First-principles data

gaseous SiF4(NH3), name: amminetetrafluorosilicon by ωB97M-V//ωB97X-D3(BJ) (remark: not checked against measurements; unsure, as CCSD(T) disagrees) -> vertical ionisation energy (VIE) 12.97 eV
gaseous BO⁻, singlet, anion of: boron monoxide by ωB97X-D3(BJ) -> Hirshfeld charge of the boron atom -0.46 e, Hirshfeld charge of the oxygen atom -0.55 e